{"compound": "ordered Sr₀.₅Ca₀.₅PbO₃", "space_group": "R3, no. 146", "method": "HSE", "calculated band gap [eV]": 2.87}